DFT results

r2SCAN run on GaN, P_N–N_i complex, C1 geometry, q = +1 finished: mean distance from P to 2 N neighbours (for the defect's P) = 1.763 Å, mean distance from N to 3 Ga neighbours (for the defect's N) = 1.910 Å, net spin moment = 0 μB